Calculated properties

According to DFT (r2SCAN), TiMo₂Al [P4/mmm] has a C13 of 96.13 GPa, a C33 of 341.8 GPa, a C44 of 61.63 GPa, a Drude plasma energy ħω_p averaged over directions of 4.545 eV, an intraband plasma frequency ωp (E ∥ ab) of 3.213 eV and an intraband plasma energy for polarisation parallel to the c axis of 6.427 eV.